compound  system  method  remark  reflected Xe kinetic energy [eV]  E_f/Ei of the scattered Xe [%]  polar emission angle of reflected xenon, measured from the target normal [°]  θ_scat of reflected Xe (measured from the incident direction) [°]
WSe2 monolayer  one impact of a neutral 25 eV Xe atom, incident along the normal, aimed at a point 0.1 Å from the highest W atom, on a line that passes 1.84 Å from Se at the top and 1.87 Å from Se at the top, slab at 0 K  r2SCAN molecular dynamics  not checked against measurements; one trajectory, not a mean  3.95  15.8  5  175